Calculated properties

[r²SCAN] tetragonal Ag1 Se4 Zr2 (space group I41/amd, No. 141), Hf substituting for Zr, substituted fraction x = 1/8: substitution energy E_sub = 0.21 eV